When HfGeSi2N4O2 in P1 is calculated with PBEsol (remark: doubtful: it includes the strain energy of another functional's geometry), the energy of mixing from GeSiN2O and HfSiN2O in the Cm structure is 31.00 meV/atom.